DFT results

crystal & symmetry & case & theory & onset of strong absorption (10 per μm) [eV] & reflectance at 589 nm [%] & refractive index at 589 nm & extinction coefficient at 589 nm & refractive index at 193 nm & extinction coefficient at 193 nm \\
\hline
magnesium aluminum niobium oxide (Mg₂AlNbO₆) & Fm3̄m, #225 & - & DD-RSH-CAM & 5.521 & 11.15 & 2.003 & 0.000 & 3.178 & 1.128 \\
sodium copper aluminum oxide (NaCuAl₂O₄) & R3̄m, #166 & superlattice with a 1 + 1 repeat & LAK & 3.361 & 10.31 & 1.946 & 0.003 & 1.727 & 0.337 \\